Simulation summary

compound, symmetry, system, functional, Ru-Si bond length (most elongated bond of this type) under a shear strain of 0% [Å], Ru-Si bond length (most elongated bond of this type) under a shear strain of 1.4% [Å], Ru-Si bond length (most elongated bond of this type) under a shear strain of 3.5% [Å], Ru-Si bond length (most elongated bond of this type) under a shear strain of 7% [Å], Ru-Si bond length (most elongated bond of this type) under a shear strain of 10.5% [Å]
cubic ruthenium monosilicide, "Pm-3m, no. 221", "shear plane (110), shear direction [1-11], remaining stresses zero", DFT-r2SCAN, 2.523, 2.540, 2.565, 2.610, 2.663